According to r2SCAN+rVV10, indium and niobium co-doped tetragonal-phase ZrO₂ (P42/nmc), at 3.12% and 3.12% of cation sites, respectively (zero external stress, random alloy modelled by one Zr₃₀InNbO₆₄ SQS) has an average Born effective charge of In of 3.66 e, an average Born effective charge of Zr of 5.45 e, an average Born effective charge of Nb of 6.13 e and an average Born effective charge of O of -2.71 e.